Calculated properties

Compound  Space group  System  Theory  Result
titanium(IV) selenide  R-3m, #166  -  r2SCAN+rVV10  density of states within about 0.2 eV of the Fermi level 0.225 states/eV per atom
Sr2Pd3ZnGe4  P-4m2, #115  -0.5% [001] uniaxial strain  PBEsol  density of states within about 0.2 eV of the Fermi level 0.441 states/eV per atom; energy relative to the unstrained cell 0.038 meV/atom; uniaxial stress, positive in tension -0.340 GPa
Hf5TaNbC3  P3m1, #156  -  LDA  density of states within about 0.2 eV of the Fermi level 0.598 states/eV per atom
Rh4Cu2In2BC  I4/mmm, #139  shear strain of +2.25% between the [110] and [001] directions  r2SCAN+SOC  density of states within about 0.2 eV of the Fermi level 0.308 states/eV per atom; energy relative to the unstrained cell 0.555 meV/atom; shear stress 0.621 GPa
RbNbH6  Pmmm  at 2.5 GPa  rVV10  density of states within about 0.2 eV of the Fermi level 0.332 states/eV per atom
AlB2-type niobium diboride  P6/mmm, #191  +2.4% biaxial strain parallel to (10-10)  PBEsol  density of states within about 0.2 eV of the Fermi level 0.364 states/eV per atom; mean Fermi velocity 7.807 10⁵ m/s; energy relative to the unstrained cell 20.12 meV/atom; mean in-plane stress, positive in tension 14.29 GPa
ZrMo2SiC4  P3m1  -  r2SCAN+SOC  density of states within about 0.2 eV of the Fermi level 0.324 states/eV per atom
RuCo2NiAl4  P4/mmm, #123  under biaxial strain of +2.4% in the (100) plane, other dimensions fixed  HSE03  density of states within about 0.2 eV of the Fermi level 0.242 states/eV per atom; spin polarisation near the Fermi level 8.59 %; largest spin moment on one atom 1.358 μB
LiIn2F6  P321, #150  -  r2SCAN  density of states within about 0.2 eV of the Fermi level 0.139 states/eV per atom
Si2HfVN4  R3m, #160  -  PBEsol  density of states within about 0.2 eV of the Fermi level 0.433 states/eV per atom; spin polarisation near the Fermi level 27.14 %; largest spin moment on one atom 0.451 μB
VPt2Se6  P-3m1, #164  -  r2SCAN+D3(BJ)  density of states within about 0.2 eV of the Fermi level 0.350 states/eV per atom; spin polarisation near the Fermi level 65.97 %; largest spin moment on one atom 1.662 μB
SnReS4  P2/m, #10  constrained to the SnReSe4 lattice  rev-vdW-DF2  density of states within about 0.2 eV of the Fermi level 0.595 states/eV per atom; spin polarisation near the Fermi level 37.42 %; largest spin moment on one atom 0.828 μB
CdGa2HfO6  P-6m2, #187  -  LDA  density of states within about 0.2 eV of the Fermi level 0.106 states/eV per atom
ordered Ta0.5Nb0.5N  P3m1, #156  -  r2SCAN  density of states within about 0.2 eV of the Fermi level 0.224 states/eV per atom
PtPdPb4  P4/mmm, #123  -  TM  density of states within about 0.2 eV of the Fermi level 0.541 states/eV per atom
Fe2NiZnC  P4/mmm, #123  -  PBEsol+SOC  density of states within about 0.2 eV of the Fermi level 0.807 states/eV per atom; largest spin moment on one atom 1.354 μB; largest orbital moment on one atom, in size 0.019 μB